K₂MgSb₂Sr (Pmc2₁, No. 26) by phonons at Γ and the response to a field (r²SCAN+rVV10) => static permittivity, as AMSET was given it 12.8, polar phonon's effective energy 19 meV
AlGaSb₂ (R3m, No. 160) by phonons at Γ and the response to a field (r²SCAN) => static permittivity, as AMSET was given it 14.0, polar phonon's effective energy 32 meV